Simulation summary

bare (111)-oriented iridium surface, Ti atom (in C4H12N2Ti; bonded to 2 N, and to 3 Ir of the surface) of the adsorbed product of the step Ti(NMe2)3* → Ti(NMe2)2* + NMe2* (earlier: Ti(NMe2)4 dissociates at its bond to NMe2), coverage 0.98 per nm²
functional: RPBE ΔSCF on r2SCAN+rVV10 geometries
remark: not checked against measurements; the product may have lower forms; less sure for a transition metal in a compound
core-level Ti 2p3/2 binding-energy shift (relative to Ti bonded to 4 N in gaseous Ti(NMe2)4, after adding the adsorbate-free surface's work function): -0.50 eV

single N atom on free-standing 1H-MoS2 (monolayer), two S vacancies, one per face, at the shortest possible distance
functional: r2SCAN+rVV10
remark: r2SCAN+rVV10 missed the one such barrier measured; bonds of the sheet break open
energy relative to the free atom (at the transition state for passing through): -6.36 eV
energy relative to ½ N2 (at the transition state for passing through): -1.58 eV
energy relative to an adatom on the pristine sheet (at the transition state for passing through): -5.24 eV

amorphous gallium-zinc oxide (1:2 Ga:Zn), Ga atom (bonded to 4 O; 3.90 Å from the defect) at interstitial H (charge -1; as a hydroxyl; nearest metals Zn at 2.3 Å, Zn at 2.4 Å, Zn at 2.6 Å, Zn at 2.7 Å and Ga at 3.0 Å)
functional: HSE06 on r2SCAN geometries
remark: such values missed their lab check; a learned potential made the glass; metals trap two of the electrons, and in HSE06 such forms are almost never as stable as charge +1; includes a lasting rearrangement of the glass
quadrupole coupling C_Q of ⁷¹Ga: -18.2 MHz

cubic Mo [Im-3m, No. 229], cleavage fracture on a (100) plane decorated with Ag_Mo substitutional defects, 2.52 Ag per nm² or 1 per 4 primitive cells of the plane, neutral cell, cut between atomic planes 1.58 Å apart
functional: r2SCAN+rVV10 on r2SCAN geometries
remark: the same calculation in r2SCAN missed its lab check; r2SCAN probably overstates the clean faces' magnetism
change in the relaxed work of separation per Ag atom (its segregation energy from the crystal to the new surface, negative if it embrittles): -2.82 eV
relative change in the relaxed work of separation (from the pure crystal's): -15.2 %

monoclinic ZrO2 [P21/c], Ca on Zr's site next to interstitial F, charge -3, atom: O with 3 Zr at 1.99 to 2.86 Å, 1 Ca at 2.35 Å, 1 F at 2.39 Å and 1 O at 2.43 Å, 2.3 Å from the defect
functional: r2SCAN ΔSCF
remark: such values missed their lab check
core-level O 1s binding-energy shift (relative to the same site in the perfect crystal): -1.26 eV
core-level O 1s binding-energy shift (relative to the mean over O's sites in the perfect crystal): -1.48 eV
initial-state part of the O 1s shift (relative to the same site in the perfect crystal): -1.23 eV
final-state (screening) part of the O 1s shift (relative to the same site in the perfect crystal): -0.03 eV

gas-phase ligand exchange Hf(N(CH3)2)4 + Al(CH3)2Cl → Hf(N(CH3)2)3Cl + Al(N(CH3)2)(CH3)2
functional: PBE0-D3(BJ)//ωB97X-D3(BJ)
remark: not checked against measurements
reaction enthalpy at 298 K: -41.3 kJ/mol

gaseous As(SMe)3, name: tris(methanethiolato)arsine
functional: ωB97M-V//ωB97X-D3(BJ)
remark: not checked against measurements
vertical ionization energy: 8.46 eV
adiabatic ionization energy: 8.10 eV
adiabatic electron affinity: 0.41 eV
anion vertical detachment energy: 1.68 eV

CuAl2 (θ phase) (211) twin boundary with In on Cu sites, one solute atom per 0.74 nm²
functional: PBEsol
remark: not checked against measurements; a lower, rearranged form isn't counted
Rice-Wang change in the work of separation per solute atom (negative if embrittling) (solute at its most stable site on either fracture surface): -1.64 eV

theta-Al2O3, vacancy–vacancy complex (V_O–V_O), charge +1, spin 1/2, on the O site with 3 Al at a mean 1.83 Å and the O site with 3 Al at a mean 1.79 Å, about C1 symmetry, nucleus: Al with 2 O at 1.78 to 1.81 Å, with the most spin
functional: DD-PBE0 on HSE06 geometries
remark: this charge is never the stable one; the isotropic part lacks core polarization
isotropic ²⁷Al hyperfine coupling a: -16.5 MHz
axial ²⁷Al hyperfine coupling b (A∥ = a + 2b): 27.6 MHz

zinc-blende GaP [F-43m, No. 216], vacancy on the P sublattice, net spin 1 μB at charge +2 and 0 μB at charge +1
functional: HSE06
remark: one charge is never the lowest (negative U)
mass-weighted displacement ΔQ between the charge states (+2/+1): 7.43 amu^½ Å
largest displacement of an atom between the charge states (+2/+1): 0.59 Å

tetragonal perovskite BaTiO3, W interstitial
functional: DD-RSH-CAM
remark: the perfect host is probably unstable at 0 K; a lower state may be missing; spin-orbit coupling matters here, and is left out; less sure for a partly filled d or f shell; the guest may have taken a host atom's site; this method missed its lab check
transition level above valence band (+3/+2): 3.63 eV
transition level below conduction band (+3/+2): 0.68 eV

bilayer of GaSe-type Ga2SeTe (Se-Ga-Ga-Te from the bottom) on SnSe2 with its upper layer shifted 5/6 of the cell's long diagonal from AbC CaaC stacking, sites lettered from the bottom, anions in capitals, strained to a common lattice, AbC AbbA is at 1/3
functional: r2SCAN+rVV10
remark: not checked against measurements
energy relative to AbC AbbA stacking: 54.09 meV per unit cell
interlayer spacing between the facing atomic planes: 3.615 Å
electrostatic potential step (vacuum above minus below): 400.2 mV

amorphous Nb2O5, one triplet O2 molecule
functional: transition-state theory on PBE0-D3(BJ) on r2SCAN+rVV10 geometries
remark: not checked against measurements; a learned potential made the glass; the search can miss sites where the gas takes an electron or reacts; uncertain by an order of magnitude or more; a real film may be far more permeable; in some cells what the saddle joins is unconfirmed, or the top is approximate, as no saddle converged, or a lower path may be missing
log10 of the permeability in mol/(m s Pa) (dilute gas, 25 °C, median over 5 cells): -44.7
log10 of the permeability in mol/(m s Pa) (dilute gas, 200 °C, median over 5 cells): -34.0
log10 of the permeability in mol/(m s Pa) (dilute gas, 400 °C, median over 5 cells): -28.5

HF adsorbed on Al/Ir-terminated IrAl(110) precovered with 11.7 F per nm², 1.02 nm² cell
functional: rev-vdW-DF2
remark: the surface itself rearranges; the layer rearranges into a lower form than its reference; may include a further rebuilding of the surface
net Bader charge on the adsorbate: -0.03 e
work function change on adsorption: -0.63 eV
highest harmonic wavenumber of the adsorbate: 2491 cm-1

gaseous GaMe3(py)⁺, doublet, cation of: trimethyl(pyridine)gallium
functional: ωB97X-D3(BJ)
largest C-Ga-N angle: 108 degrees

wurtzite AlN, substitutional C on the Al site, charge 0, Cs symmetry, atom: the defect's C, with 3 N as neighbours
functional: r2SCAN
single-atom (Einstein) wavenumber (stiffest axis, with all other atoms held): 845 cm-1
single-atom (Einstein) wavenumber (middle axis, with all other atoms held): 830 cm-1
single-atom (Einstein) wavenumber (softest axis, with all other atoms held): 261 cm-1